{"compound": "bare a-InGaZnO4 surface", "system": "surface O atom (bonded to Ga and In, and to Ga of the adsorbate; 0.2 Å below the adsorbate-free surface's top heavy atom) beside reacted GaMe3 (split into C2H6Ga (on O) and CH3 (on Ga)), surface coverage 0.86 nm⁻²", "method": "r2SCAN ΔSCF on r2SCAN+rVV10 geometries", "remark": "its lab check passed, but had no case like this; one small patch, and a learned potential made the glass; other products may be lower", "core-level O 1s binding energy (from the vacuum level of the adsorbate-free surface, calibrated to one measured line) [eV]": 536.86, "core-level O 1s binding-energy shift (relative to the substrate's own line) [eV]": 0.82, "initial-state part of the O 1s shift (relative to the substrate's own line) [eV]": 0.62, "final-state (screening) part of the O 1s shift (relative to the substrate's own line) [eV]": 0.20}
{"compound": "HfO2 (amorphous, 6.7 surface OH per nm²)", "system": "surface O atom (bonded to H and 2 Hf; donating an H bond to O; 2.6 Å below the surface's top heavy atom)", "method": "HSE06 ΔSCF on r2SCAN+rVV10 geometries", "remark": "its lab check passed, but had no case like this; one small patch, and a learned potential made the glass", "core-level O 1s binding energy (from the vacuum level, calibrated to one measured line) [eV]": 535.37, "core-level O 1s binding-energy shift (relative to the substrate's own line) [eV]": 1.02}
{"compound": "α-cristobalite SiO2(101) surface with 4.9 single silanol groups per nm²", "system": "O atom (in C6H20HfN3O3Zr; bonded to H, Zr and Hf) of the adsorbed product of the step Zr-O-H* + Hf(NMe2)4 → Zr-O-Hf(NMe2)3* + HNMe2 (earlier: ZrCl4 binds at O-H and loses Cl as HCl, then H2O replaces the grafted group's Cl with OH, releasing HCl (three times)), surface coverage 0.61 nm⁻²", "method": "r2SCAN ΔSCF on r2SCAN+rVV10 geometries", "remark": "its lab check passed, but had no case like this; the product may have lower forms", "core-level O 1s binding energy (from the vacuum level of the adsorbate-free surface, calibrated to one measured line) [eV]": 537.68, "core-level O 1s binding-energy shift (relative to the substrate's own line) [eV]": -0.29, "initial-state part of the O 1s shift (relative to the substrate's own line) [eV]": 0.00, "final-state (screening) part of the O 1s shift (relative to the substrate's own line) [eV]": -0.29}
{"compound": "amorphous Al2O3 with 7.2 OH per nm²", "system": "surface O atom (bonded to H and 2 Al; donating an H bond to O; 2.5 Å below the adsorbate-free surface's top heavy atom) beside intact adsorbed AlCl3, coverage 0.90 per nm²", "method": "PBEsol ΔSCF on r2SCAN+rVV10 geometries", "remark": "its lab check passed, but had no case like this; one small patch, and a learned potential made the glass; the surface is metastable, as it has a lower form; a bond of the surface opens", "core-level O 1s binding energy (from the vacuum level of the adsorbate-free surface, calibrated to one measured line) [eV]": 537.92, "core-level O 1s binding-energy shift (relative to the substrate's own line) [eV]": 1.87}
{"compound": "bare m-ZrO2(-111) surface", "system": "O atom (bonded to C, and to Zr of the surface) of intact adsorbed acetic acid, surface coverage 0.75 nm⁻²", "method": "PBEsol ΔSCF on r2SCAN+rVV10 geometries", "remark": "its lab check passed, but had no case like this; at best metastable, as a reacted form is lower", "core-level O 1s binding energy (from the vacuum level of the adsorbate-free surface, calibrated to one measured line) [eV]": 536.43, "core-level O 1s binding-energy shift (relative to the substrate's own line) [eV]": 1.09}
{"compound": "bare Mo(110)", "system": "O atom (bonded to H and C, and to Mo of the surface) of intact adsorbed acetic acid, coverage 0.89 per nm²", "method": "r2SCAN ΔSCF on r2SCAN+rVV10 geometries", "core-level O 1s binding energy (from the Fermi level, calibrated to one measured line) [eV]": 533.53}
{"compound": "unfunctionalized (10-10) face of ZnO in the wurtzite structure", "system": "surface O atom (bonded to 2 Zn, and to Hf of the adsorbate; 0.1 Å below the adsorbate-free surface's top heavy atom) beside the adsorbed product of the step HfCl3* → HfCl2* + Cl* (earlier: HfCl4 dissociates at its bond to Cl), surface coverage 0.75 nm⁻²", "method": "HSE06 ΔSCF on r2SCAN+rVV10 geometries", "remark": "its lab check passed, but had no case like this; the product may have lower forms", "core-level O 1s binding energy (from the vacuum level of the adsorbate-free surface, calibrated to one measured line) [eV]": 535.57, "core-level O 1s binding-energy shift (relative to the substrate's own line) [eV]": 0.20}
{"compound": "bare Cu(111)", "system": "O atom (bonded to C, and to Cu of the surface) of intact adsorbed MeCHO, coverage 1.14 per nm²", "method": "RPBE ΔSCF on r2SCAN+rVV10 geometries", "core-level O 1s binding energy (from the Fermi level, calibrated to one measured line) [eV]": 531.67}
{"compound": "Ru(0001) slab with an ordered (2×2) overlayer of O adatoms in threefold hcp positions (¼ monolayer)", "system": "O atom (bonded to Ru, and to 3 Ru of the surface; one of 2 alike) of intact adsorbed RuO4, surface coverage 0.99 nm⁻²", "method": "PBEsol ΔSCF on r2SCAN+rVV10 geometries", "remark": "its lab check passed, but had no case like this; partly dissociated, with a bond stretched by over 18%; at best metastable, as a reacted form is lower", "core-level O 1s binding energy (from the Fermi level, calibrated to one measured line) [eV]": 530.68}
{"compound": "4H-SiC(0001) surface whose top silicon atoms each carry one chemisorbed OH", "system": "O atom (bonded to O of the surface; accepting 2 H bonds from O) of adsorbed atomic O, surface coverage 1.02 nm⁻²", "method": "r2SCAN ΔSCF on r2SCAN+rVV10 geometries", "remark": "an idealized termination; at best metastable, as a reacted form is lower; less sure, as electrons probably drifted into a level that the hole pulls down", "core-level O 1s binding energy (from the vacuum level of the adsorbate-free surface, calibrated to one measured line) [eV]": 536.27}
{"compound": "bare CoSi2(111), ending in a Si-Co-Si trilayer", "system": "O atom (bonded to C, and to Si of the surface) of intact adsorbed acetic acid, coverage 0.91 per nm²", "method": "PBEsol ΔSCF on r2SCAN+rVV10 geometries", "remark": "its lab check passed, but had no case like this; at best metastable, as a reacted form is lower", "core-level O 1s binding energy (from the Fermi level, calibrated to one measured line) [eV]": 533.11}
{"compound": "clean RuAl(110) surface", "system": "O atom (bonded to C and Ti) of intact adsorbed Ti(OMe)4, surface coverage 1.00 nm⁻²", "method": "r2SCAN ΔSCF on r2SCAN+rVV10 geometries", "remark": "its lab check passed, but had no case like this", "core-level O 1s binding energy (from the Fermi level, calibrated to one measured line) [eV]": 530.94}